DFT results

We ran r2SCAN+U and HSE06 on NiTi3Sn2P6O24 in R3, No. 146 and found that its largest longitudinal piezoelectric stress constant is 0.71 C m⁻², its largest longitudinal piezoelectric charge coefficient is 4.6 pC/N, its largest shear piezoelectric strain coefficient is 5.3 pC/N, its hydrostatic d coefficient magnitude is 9.1 pC/N, its largest longitudinal open-circuit electric field per unit uniaxial stress is 39.6 mV m/N and its (k_t²)_max is 3.5 %.